Computed values

Compound, Symmetry, System, Theory, Remark, Result
4H-SiC, P63mc, "phosphorus substituting for carbon paired with beryllium substituting for silicon (PC–BeSi), 4H polytype, charge 0, spin 1/2, on the hexagonal site of Si and the quasi-cubic site of C, about C1 symmetry, nucleus: P with 1 Be at 2.12 Å and 3 Si at 2.16 to 2.17 Å, part of the defect and with the most spin", HSE06, -, net spin within the atom's Voronoi cell 0.253 electrons; local s-channel spin population (PAW-sphere projection) 0.023 electrons; p-orbital spin population in the atom's PAW sphere 0.171 electrons; d-projected spin magnetization within the atom's PAW sphere -0.001 electrons
hafnium zirconium oxide (HfZrO4), Pc, "yttrium substituting for zirconium paired with lanthanum substituting for zirconium (YZr–LaZr), polar orthorhombic phase, Hf and Zr in alternate (001) planes, charge -1, spin 1/2, about C1 symmetry, nucleus: Hf with 7 O at 2.03 to 2.26 Å, 2.06 Å from the atom with the most spin", PBEsol on HSE06 geometries, this charge is never the stable one, net spin within the atom's Voronoi cell -0.008 electrons
monoclinic HfO2, P21/c, "interstitial copper paired with lanthanum substituting for hafnium (Cu_i–La_Hf), charge +1, spin 1/2, about C1 symmetry, nucleus: La with 7 O at 2.23 to 2.46 Å, part of the defect, 3.07 Å from the atom with the most spin", DD-PBE0 on HSE06 geometries, -, net spin within the atom's Voronoi cell -0.002 electrons
cubic GaP, -, "platinum substituting for gallium (PtGa), charge +1, spin 1, about Cs symmetry, nucleus: Ga with 4 P at 2.35 to 2.38 Å, 3.86 Å from the atom with the most spin, mean of 2 alike", r2SCAN on HSE06 geometries, the ground state is unsure, net spin within the atom's Voronoi cell 0.025 electrons
HfSiO4, I41/amd, "Y on Hf's site next to a vacancy of O, charge 0, spin 1/2, about Cs symmetry, nucleus: Si with 3 O at 1.61 to 1.62 Å, with the most spin", PBEsol on HSE06 geometries, this charge is never the stable one, net spin within the atom's Voronoi cell 0.515 electrons
zinc blende InP, F-43m, "phosphorus vacancy defect paired with sulfur substituting for phosphorus (VP–SP), charge +1, spin 1/2, about C1 symmetry, nucleus: In with 3 P at 2.56 to 2.62 Å and 1 In at 3.23 Å, 4.08 Å from the atom with the most spin", DD-PBE0 on HSE06 geometries, this charge is never the stable one, net spin within the atom's Voronoi cell 0.123 electrons
baddeleyite (ZrO2), -, "yttrium substituting for zirconium paired with tantalum substituting for zirconium (YZr–TaZr), charge +1, spin 1/2, about C1 symmetry, nucleus: Y with 7 O at 2.18 to 2.36 Å, part of the defect, 2.36 Å from the atom with the most spin", r2SCAN on HSE06 geometries, -, net spin within the atom's Voronoi cell -0.006 electrons
cubic Y2O3, Ia-3, "germanium substituting for yttrium (GeY), charge 0, spin 1/2, on the Y site with 6 O at a mean 2.28 Å, about C3 symmetry, nucleus: Y with 6 O at 2.18 to 2.36 Å, 4.22 Å from the atom with the most spin, mean of 3 alike", HSE06, this charge is never the stable one, net spin within the atom's Voronoi cell 0.000 electrons
bixbyite In2O3, Ia-3, "gallium substituting for indium paired with aluminum substituting for indium (GaIn–AlIn), charge +1, spin 1/2, on the In site with 6 O at a mean 2.18 Å and the In site with 6 O at a mean 2.19 Å, about C1 symmetry, nucleus: Ga with 5 O at 1.91 to 2.06 Å, part of the defect, 2.71 Å from the atom with the most spin", r2SCAN on HSE06 geometries, -, net spin within the atom's Voronoi cell -0.007 electrons
cubic BN, -, "cobalt substituting for boron (CoB), charge -1, spin 3/2, about Td symmetry, nucleus: Co with 4 N at 1.82 Å, part of the defect and with the most spin", DD-PBE0 on HSE06 geometries, -, net spin within the atom's Voronoi cell 2.392 electrons
β-Si3N4, P63/m, "vanadium substituting for silicon, charge -1, spin 1, about Cs symmetry, nucleus: Si with 4 N at 1.68 to 1.74 Å, 3.07 Å from the atom with the most spin", r2SCAN on HSE06 geometries, -, net spin within the atom's Voronoi cell 0.007 electrons
α-quartz GeO2, P3121, "N on O's site next to Y on Ge's site, charge +1, spin 1/2, about C1 symmetry, nucleus: N with 1 O at 1.33 Å, 1 Ge at 1.89 Å and 1 Y at 2.37 Å, part of the defect and with the most spin", r2SCAN on HSE06 geometries, "a lower, rearranged state exists", net spin within the atom's Voronoi cell 0.680 electrons